When a (100) slab of Ag2 Hg1 I2 S1 (#36) (20.3-Å-thick slab) is calculated with hybrid DFT (HSE06), the γ_surf is 0.11 J m-2.